Calculated properties

## Cs2Cu2PaSe4 [C2/m]
r2SCAN+rVV10 results
conduction-band effective mass: 1.30 m_0

## AlMgS4Sc [Imma, No. 74]
r2SCAN results
formation energy per atom: -1.7 eV atom⁻¹

## Cl6K2W [C2/m, No. 12]
r2SCAN+U+rVV10 results
absolute local spin moment on W including SOC: 1.21 μ_B

## Rh2Ti2Zn3 [C2/m, No. 12]
r2SCAN results
mean interband ε″ (800–2500 nm): 33

## Ba2In4PtRh [Amm2, No. 38]
r2SCAN results
modulus of elasticity in shear: 24.7 GPa
Young's modulus of elasticity: 63.4 GPa
Poisson ratio: 0.28
calculated density: 8.06 g/cm^3
bulk modulus B: 42.7 GPa
universal anisotropy index A^U: 1.2

## FeCoGeSi [P21]
r2SCAN results
mean atoms-in-molecules (AIM) basin volume for Fe: 10.8 Å3
mean atoms-in-molecules (AIM) basin volume for Co: 11.1 Å3
mean atoms-in-molecules (AIM) basin volume for Ge: 12.7 Å3
mean atoms-in-molecules (AIM) basin volume for Si: 11.4 Å3

## KNd(SO4)2 [P-1]
r2SCAN results
elastic stiffness constant C24: -8.6 GPa
elastic stiffness constant C25: -2.0 GPa
elastic stiffness constant C26: 6.9 GPa
elastic stiffness constant C34: -10.3 GPa
elastic stiffness constant C35: 5.4 GPa
elastic stiffness constant C36: 0.5 GPa

## Al2GaIr3 [P4/mmm, No. 123]
r2SCAN results
B0: 251 GPa

## La2NiSiN [P21/m]
r2SCAN results
avg. Bader charge (La): 1.60 e
avg. Bader charge (Ni): -0.47 e
avg. Bader charge (Si): -1.07 e
avg. Bader charge (N): -1.66 e

## AgAl5CaPt [Imm2, No. 44]
r2SCAN results
formation energy per atom: -0.5 eV atom⁻¹

## CCo2Ge2Sr2 [C2/m, No. 12]
r2SCAN results
EFG tensor eigenvalue Vzz for C: -3.57 ×10²¹ V/m²
C quadrupolar asymmetry parameter ηQ: 0.12

## CaO6PdTe [P-31c, No. 163]
r2SCAN results
hole eff. mass (ab plane): 6.5 m_0
hole mass parallel to the c-axis: 3.6 m_0